Calculations on an H atom (neighbours Ga at 1.60 Å (which has 3 O), Zn at 2.00 Å (3 O), In at 2.40 Å (4 O); nearest O at 2.65 and 2.66 Å) at an O vacancy holding one H (charge +1; as H on metal; the missing O was bonded to 1 In, 1 Ga and 1 Zn; nearest metals Ga at 1.7 Å, Zn at 2.1 Å, In at 2.3 Å, Zn at 2.8 Å and Zn at 3.0 Å) in InGaZnO4 (amorphous) with HSE06 on r²SCAN geometries (remark: such values missed their lab check, which had only other elements; a learned potential made the glass) yield a quadrupole coupling C_Q of ²H of 0.071 MHz and a field-gradient asymmetry η of 0.26.